First-principles data

With PET-OMat-S (machine-learned potential), we obtain for the (10-11) surface of Cu3Si2 (R-3m) (4.6 Å film) a surface energy of 1.02 J/m2.

Calculations on neutral antisite tellurium on the titanium sublattice (Te_Ti) in Hf₂TiTe₆ (hafnium titanium telluride) (R-3) (36-atom simulation cell, with respect to the elemental phases) with PET-OMat-S (machine-learned potential) (remark: doubtful: it includes the strain energy of another functional's geometry) yield a formation enthalpy of 2.97 eV.